Computed values

When an S atom (in CH3O3S; bonded to 3 O and C) of reacted MeSO3H (split into CH3O3S (on Si) and H (on O)) on amorphous SiO2 after drying, with 1.4 free OH/nm² and exposed, strained Si centers (coverage 0.69 per nm²) is calculated with HSE06 ΔSCF on r2SCAN+rVV10 geometries (remark: its lab check passed, but had no case like this; one small patch, and a learned potential made the glass; the surface is metastable, as it has a lower form; other products may be lower), the S 2p3/2 binding energy (referenced to the vacuum level of the adsorbate-free surface, calibrated to one measured line) is 175.12 eV. We ran RPBE ΔSCF on r2SCAN+rVV10 geometries on an S atom (in C4H4S; bonded to C, and to 2 Ru and Al of the surface) of reacted thiophene (rearranged) on clean (110)-oriented RuAl surface (coverage 1.00 per nm²) (remark: its lab check passed, but had no case like this; other products may be lower) and found that its binding energy of the S 2p3/2 photoemission line (zero at the Fermi level, calibrated using one measured line) is 162.49 eV. We ran r2SCAN ΔSCF on r2SCAN+rVV10 geometries on an S atom (bonded to 3 Ru of the surface) of adsorbed atomic S on Ru(0001), with a full layer of H in fcc hollows (coverage 0.99 per nm²) and found that its binding energy of the S 2p3/2 photoemission line (zero at the Fermi level, calibrated using one measured line) is 161.52 eV. When an S atom (bonded to 2 H, and to 2 Mo of the surface) of intact adsorbed H2S on bare Mo(110) slab (coverage 0.89 per nm²) is calculated with RPBE ΔSCF on r2SCAN+rVV10 geometries (remark: at best metastable, as a reacted form is lower), the binding energy of the S 2p3/2 photoemission line (zero at the Fermi level, calibrated using one measured line) is 164.18 eV.